formula; case; functional; remark; excess specific resistance relative to the clean boundary [fΩ m²]; Sharvin-corrected specific resistance [fΩ m²]; mean electron reflectivity seen from the (1 -4 1) grain [%]; mean electron reflectivity seen from the (-11 -4 5) grain [%]; conductance per area from the Landauer formula [×10¹⁵ S/m²]
interstitial C at the Σ27 35.4° asymmetric GB (1 -4 1)/(-11 -4 5) in fcc Ir; MLFF-screened site, rank 47 out of 148 counting from the most stable, areal solute concentration 1.06 atoms/nm²; LAK + Landauer transport; the same calculation in r2SCAN missed its lab check on pure metals' clean boundaries; 0.063; 0.712; 59.2; 58.4; 0.8256